Computed values

According to r2SCAN, half-Heusler NbIrGe (uniaxial strain ε = +3% along [111]) has an energy relative to the unstrained structure of 12.40 meV per atom and a stress along the uniaxial loading direction (positive for tension) of 7.426 GPa. According to SevenNet-0 (machine-learned potential), AgSnGaF6 (P312) (-3% biaxial strain in the (11-20) plane) has an energy relative to the unstrained structure of 0.871 meV per atom and a mean biaxial stress (tension positive) of -0.416 GPa. At the r2SCAN level, magnesium cyanamide (#166) (strained +0.75% in shear between [11-20] and [1-100]) shows an energy relative to the unstrained structure of 0.105 meV per atom and a shear stress of 0.412 GPa. At the r2SCAN level, Li2TlPO4 (I-42m) (-0.5% uniaxial strain along [100]) shows an energy relative to the unstrained structure of 0.039 meV per atom and a stress along the uniaxial loading direction (positive for tension) of -0.203 GPa. At the r2SCAN level, dipotassium ditelluride (#55) (biaxial ε∥ = -1.6%, (001) plane) shows an energy relative to the unstrained structure of 2.024 meV per atom and a mean biaxial stress (tension positive) of -0.576 GPa. At the optPBE-vdW level, ordered Ge0.25Si0.75 (#115) (+1.5% biaxial strain parallel to (001), zero out-of-plane strain) shows an energy relative to the unstrained structure of 5.356 meV per atom and a mean biaxial stress (tension positive) of 2.652 GPa. At the MACE-MPA-0 (machine-learned potential) level, D022 VAl3 (I4/mmm) (+1.6% uniaxial strain along [100], other dimensions held) shows an energy relative to the unstrained structure of 1.960 meV per atom and a stress along the uniaxial loading direction (positive for tension) of 2.735 GPa. At the r²SCAN+D3(BJ) level, AgCuCdSiSe4 (I-4) (+1.2% uniaxial strain along [110]) shows an energy relative to the unstrained structure of 0.594 meV per atom and a stress along the uniaxial loading direction (positive for tension) of 0.679 GPa.